Simulation summary

Within r2SCAN ΔSCF on r2SCAN+rVV10 geometries, a surface O atom (bonded to H and 2 Ga; level with the adsorbate-free surface's top heavy atom) beside the adsorbed product of the step NH3 → NH2* + H* (NH3 dissociates at a bond to H) on bare β-Ga2O3(010) (coverage 0.73 per nm²) (remark: its lab check passed, but had no case like this; the surface is metastable, as it has a lower form; the product may have lower forms) is found to have an O 1s BE (vs. E_vac of the adsorbate-free surface, one-point calibration to experiment) of 538.61 eV, an O 1s binding energy shift relative to the substrate peak of 2.27 eV, an O 1s core-level shift excluding final-state screening, relative to the same line of the substrate of 1.41 eV and a ΔBE_final(O 1s) vs. substrate peak of 0.86 eV.
a Re monomer on Pd(111) was studied in GGA-PBEsol (remark: the same calculation in r2SCAN+rVV10 missed its lab check on barriers; functionals disagree on its spin), where its lowest-barrier direction's hop activation energy equals 0.081 eV.
A Sc-on-B substitution next to a vacancy on the B sublattice in cubic BN (in the most stable geometry along its diffusion pathway) was studied in HSE06 (remark: not checked against measurements), where its trace of the relaxation volume tensor for q = -3, E_F at the VBM equals 15.8 Å^3 and its ΔV_rel (q = -3, E_F = E_C) equals 14.2 Å^3.
one Re atom on free-standing monolayer 1H-MoS2 with O in place of both S atoms of one column was studied in rev-vdW-DF2 on r2SCAN+rVV10 geometries (remark: the same calculation in r2SCAN+rVV10 missed its lab check), where its E_ads at the most favorable site, referenced to the isolated atom, positive for binding equals 3.64 eV, its relative energy of the permeation transition state (reference: isolated atom) equals -0.50 eV, its most favourable site energy, adatom on the perfect sheet taken as zero equals -1.77 eV and its energy relative to an adatom on the pristine sheet at the transition state for passing through equals 1.36 eV.
Within r2SCAN+rVV10, the reaction Br(g) → Br(surface) on 3.7 Br/nm² adsorbed on the initially bare 4H-SiC (11-20) surface (surface area of 1.07 nm² per cell) (remark: this method missed its lab check on metals) is found to have a ΔE_r averaged over coverage from 0 to this value of -3.17 eV.
Within r2SCAN+rVV10//rev-vdW-DF2, the reaction AlH3(N(CH3)3)* → AlH3* + N(CH3)3* on Al/Ir-terminated IrAl(110) precovered with 3.9 Al per nm² (1.02 nm² cell) (remark: the same calculation in rev-vdW-DF2 missed its lab check on clean surfaces' barriers; the surface itself rearranges; the barrier may be far too high, as the path may not begin at the reactant's lowest pose; only an estimate, as no saddle converged) is found to have an activation barrier relative to the adsorbed reactant of 0.89 eV.
an isolated slab of 6 cation layers cut parallel to the (100) plane of β-Ga₂O₃ (space group C2/m) (orientation referred to a 12.2 × 3.0 × 5.8 Å cell, 2×1 in-plane repeat, clean slab, 2 Zn replacing Ga and 1 O vacancy per 35 Å² lateral cell, dopants at the surface cation layer) was studied in one-shot HSE06 on r2SCAN+rVV10 orbitals and geometries (remark: the same calculation in r2SCAN+rVV10 missed its lab check), where its energy of segregation from the centre of the film (negative if favourable) equals -0.431 eV per Zn.
Within r²SCAN, an O atom (of a hydroxyl; neighbours Ga at 1.93 Å (which has 4 O), Zn at 2.18 Å (3 O), Ga at 2.23 Å (5 O); H at 1.008 Å; 1.01 Å from the defect) at interstitial H (charge -1; as a hydroxyl; nearest metals Ga at 2.4 Å, Ga at 2.6 Å, Zn at 2.6 Å, Ga at 2.7 Å and Zn at 2.9 Å) in non-crystalline Ga-Zn oxide of metal composition Ga:Zn = 5:1 (remark: such values missed their lab check; a learned potential made the glass; metals trap two of the electrons; includes a lasting rearrangement of the glass) is found to have a NQCC C_Q for ¹⁷O of -3.81 MHz and a quadrupolar asymmetry of 0.40.
Within transition-state theory on rev-vdW-DF2//r2SCAN+rVV10, the reaction N-Si(SiCl3)(NH2)2* + NH3 → N-Si(NH2)3* + SiHCl3 (co-reactant's ligand exchange; following N-H* + Si2Cl6 → N-Si(SiCl3)Cl2* + HCl and then N-Si(SiCl3)Cl2* + NH3 → N-Si(SiCl3)Cl(NH2)* + HCl and then N-Si(SiCl3)Cl(NH2)* + NH3 → N-Si(SiCl3)(NH2)2* + HCl; the grafted Si is bonded to one NH of the surface; SiCl3 = trichlorosilyl) on β-Si₃N₄(0001) terminated with 6.0 NH₂ and 6.0 NH groups per nm² (in-plane supercell area of 1.50 nm²) (remark: r2SCAN+rVV10 missed its lab check on barriers) is found to have a log10 of the gas-surface reaction rate per available site (s⁻¹) at a reactant partial pressure of 1 Torr and 100 °C of -2.4, a log10 of the gas-surface reaction rate per available site (s⁻¹) at a reactant partial pressure of 1 Torr and 200 °C of -1.6, a log10 of the gas-surface reaction rate per available site (s⁻¹) at a reactant partial pressure of 1 Torr and 300 °C of -1.1, a log10 of the gas-surface reaction rate per available site (s⁻¹) at a reactant partial pressure of 1 Torr and 400 °C of -0.7, a log10 surface reaction rate constant (s⁻¹, from the adsorbed state, 100 °C) of 2.7 and a log10 surface reaction rate constant (s⁻¹, from the adsorbed state, 200 °C) of 4.4.
Within r2SCAN+rVV10, the band of the symmetric Si-H stretch of SiH2 bonded to Cl and Ge (one mode per cell) at the reacting site after the step SiH3Cl(g) → SiH2Cl* + H* (at neighbouring atoms of two dimers in one row (bare Si and bare Ge)) on clean Si(001)-(2×1) surface (in-plane cell area of 2.4 nm²) (remark: the product may have lower forms) is found to have a bond length averaged over the stretching bonds of 1.481 angstrom and a longitudinal interatomic force constant (Cartesian IFC) of the bond of 17.1 eV/Å².
Within HSE06 ΔSCF on r2SCAN+rVV10 geometries, an Al atom (bonded to 3 Cl, and to O of the surface) of intact adsorbed AlCl3 on amorphous SiO₂ surface at a coverage of 4.1 F atoms per nm² (adsorbed at a surface density of 0.69 × 10¹⁴ per cm²) (remark: its lab check passed, but had no case like this; one small patch, and a learned potential made the glass; the surface is metastable, as it has a lower form; its calibration, in a metal, may not carry over) is found to have an Al 2p3/2 BE (vs. E_vac of the adsorbate-free surface, one-point calibration to experiment) of 80.99 eV.
Within HSE06 at r2SCAN's lattice, Ge on Ga's site next to interstitial F in wurtzite GaN [P63mc] (charge 0, Cs symmetry) (remark: further local modes may be missing) is found to have a F–Ge bond length at the defect of 1.946 angstrom.